Calculated properties

## ScGaInAlO6 (Cm)
PET-MAD-S 1.6 (machine-learned potential) results
atomic volume: 11.8 A^3/atom